First-principles data

BeAlGaTe4 (I-4), 1 + 1 superlattice | DD-PBE0 | calculated band gap 1.48 eV
A15 V$_3$Si | DFT-PBEsol | formation energy -0.52 eV/atom; vs experiment: formation enthalpy = -150.7 kJ/mol (cubic)
In$_4$SbAs$_2$P (Pm), 2 + 2 superlattice | DFT (r2SCAN) | formation energy -0.31 eV/atom
FeRuAl$_2$ (P4/mmm) | SevenNet-l3i5 (machine-learned potential) | elastic Debye temperature 475.4 K
Na$_2$ZnFeF$_6$ (C2/m), 1 + 1 superlattice | B3PW91 | calculated band gap 3.34 eV
PtAg$_3$ (Pm$\bar{3}$m) | DFT (r2SCAN) | reflectance at 589 nm 60.65 % | refractive index at 589 nm 1.841 | extinction coefficient at 589 nm 3.262 | extinction coefficient at 193 nm 1.339
Nb$_4$FeCu (P4/mbm), 2 + 2 superlattice | MS-PBEl (remark: doubtful: it includes the strain energy of another functional's geometry) | formation energy 0.02 eV/atom
Zr$_4$IrCu (P4/mmm) | DFT-PBEsol | volume 18.9 Å³/atom
TaNbCSe2, sheet | v2-sregTM (remark: doubtful) | density of states within about 0.2 eV of the Fermi level 0.234 states/eV per atom
VCr$_2$ (Fd$\bar{3}$m) | revTPSS | density of states within about 0.4 eV of the Fermi level 1.206 states/eV per atom
MgCd$_2$Ga (Cmcm) | DFT (r2SCAN) | density of states within about 0.4 eV of the Fermi level 0.298 states/eV per atom
BaMg2AuCd (I4mm) | DFT (r2SCAN) | volume 27.2 Å³/atom